Calculations on one NO molecule in Si42C10O64 model of amorphous silicon oxycarbide containing 9 at.% carbon and no hydrogen with r²SCAN on r²SCAN+rVV10 geometries (remark: not checked against measurements; the glass is a bond-switching model; the search can miss sites where the gas takes an electron or reacts) yield a binding energy at the deepest site in the host (free gas as zero, negative if bound, median across 5 cells) of -0.14 eV. With PBE0-D3(BJ) on r²SCAN+rVV10 geometries, we obtain for one Kr atom in phosphosilicate glass with one P to eight Si (modelled as Si32P4O74) (remark: not checked against measurements; the glass is a bond-switching model) a binding energy at the deepest site in the host (free gas as zero, negative if bound, median across 5 cells) of -0.22 eV. Calculations on one H2 molecule in amorphous AlN with r²SCAN on r²SCAN+rVV10 geometries (remark: not checked against measurements; a learned potential made the glass; for the intact gas, which may also react with the glass) yield a binding energy at the deepest site in the host (free gas as zero, negative if bound, median across 5 cells) of 0.69 eV. Calculations on one He atom in amorphous organosilica (SiCOH) with a quarter of its siloxane linkages replaced by Si-CH2-Si (represented by Si32C16O48H32) with rev-vdW-DF2 on r²SCAN+rVV10 geometries (remark: not checked against measurements; the glass is a bond-switching model) yield a binding energy at the deepest site in the host (free gas as zero, negative if bound, median across 5 cells) of -0.04 eV. Calculations on one H2O molecule in Si22C22O33H66 model of organosilicate glass (SiCOH) with a methyl-to-silicon ratio of 1 with r²SCAN+rVV10 (remark: not checked against measurements; the glass is a bond-switching model) yield a binding energy at the deepest site in the host (free gas as zero, negative if bound, median across 5 cells) of -0.57 eV and an E_sol + ΔZPE (lowest-energy site, free-gas reference, negative if bound, median of 5 cells) of -0.49 eV. With PBE0-D3(BJ) on r²SCAN+rVV10 geometries, we obtain for one triplet O2 molecule in methylated silica glass (SiCOH) with three Si atoms for every two methyl groups (simulation cell Si27C18O45H54) (remark: not checked against measurements; the glass is a bond-switching model; the search can miss sites where the gas takes an electron or reacts) a binding energy at the deepest site in the host (free gas as zero, negative if bound, median across 5 cells) of -0.18 eV. Calculations on one CO molecule in a-SiN:H with 20 at.% H (Si44N62H26 model) with PBE0-D3(BJ) on r²SCAN+rVV10 geometries (remark: not checked against measurements; the glass is a bond-switching model; for the intact gas, which may also react with the glass) yield a binding energy at the deepest site in the host (free gas as zero, negative if bound, median across 5 cells) of -0.08 eV. Calculations on one N2 molecule in silicon (amorphous, hydrogenated, 10 at.% H, cell formula H12Si108) with PBE0-D3(BJ) on r²SCAN+rVV10 geometries (remark: not checked against measurements; a learned potential made the glass; for the intact gas, which may also react with the glass) yield a binding energy at the deepest site in the host (free gas as zero, negative if bound, median across 5 cells) of 0.00 eV.